At the r2SCAN+rVV10 level, Mo_Al in zinc-blende AlN (substituted fraction x = 1/16) shows an energy of substitution of 5.7 eV.

According to DFT-r2SCAN, Pt2Ni3Si2 (space group C2/m) has a formation energy per atom of -0.5 eV/atom.

At the r2SCAN+D3(BJ)-ATM level, Al_Sn in SnHf₅Sb₂ (space group C2/c, no. 15) (substituted fraction x = 1/4) shows an energy of substitution of -0.7 eV.

According to HSE12s, AuPtCa₂ (space group P4/mmm, no. 123) has an average DOS within approximately ±0.4 eV of the Fermi level of 0.363 states/eV per atom.

According to SCAN+rVV10, the (100) surface of BaAuNiSn2 (space group P4/nmm) (7.0 Å film) has a work function of 3.6 eV.

According to DFT-HSE06, S_As in Al₃CuAs₂Se₂ (space group P4̄m2, no. 115) (substituted fraction x = 1/8) (remark: doubtful: it includes the strain energy of another functional's geometry) has an energy of substitution of 0.8 eV.

According to DFT-r2SCAN, Au substituting for Ag in phi-AgIn2 (space group I4/mcm) (1 in 8) has an energy of substitution of -0.5 eV.

At the DFT-PBEsol level, the (11-20) surface of HfNbCSn (space group P-3m1) (4.9 Å film) shows an average DOS within approximately ±0.2 eV of the Fermi level of 0.699 states/eV per atom.

At the MACE-MPA-0 (machine-learned potential) level, a neutral Zr-on-Rh antisite in Zr2MoRh (space group P4/mmm) (32-atom cell, from the pure elements) shows a formation energy E_f of 2.6 eV.

According to DFT-r2SCAN, neutral Vac_Ga in GaRh₄Sc₃ (space group R3̄m, no. 166) (periodic cell with 32 atoms) has a mean outward relaxation of the nearest neighbours around the defect of 0.048 Å and a maximum host-atom displacement of 0.058 Å.

At the DFT (LDA) level, neutral Vac_Br in Zn₂PBr (space group I4̄2d, no. 122) (32-atom supercell, referenced to the pure elements) (remark: doubtful: it includes the strain energy of another functional's geometry) shows a formation energy E_f of 4.0 eV.

According to DFT-r2SCAN, the (10-10) surface of La6RuSn2 (space group P-62m) (14.5 Å film) has a surface energy σ of 0.9 J/m².

According to DFT-HSE06, Mn substituting for V in a sheet of VTe4 (1 in 4) (remark: doubtful: the moment doesn't fit the electron count, so bands are partly filled on this k-mesh) has a theoretical energy of the lowest unoccupied state relative to the highest occupied state of 0.000 eV, a net spin magnetization integrated over the cell of 7 μB and a maximum spin magnetic moment on a single atom of 4.486 μB.

At the rev-vdW-DF2 level, a neutral Al vacancy (next to 9 Al and 3 Cu) in TiCuAl2 (space group P1) (36-atom cell, from the pure elements) (remark: doubtful: it includes the strain energy of another functional's geometry) shows a formation energy E_f of 1.2 eV.

At the HSE12 level, ThCsS₂F(010) (space group P2₁/m, no. 11) (thickness t = 4.2 Å) shows a theoretical smallest direct gap of 3.972 eV.

According to DFT-PBEsol, UAsTe (space group P4/nmm, no. 129) has a formation energy per atom of -0.6 eV/atom.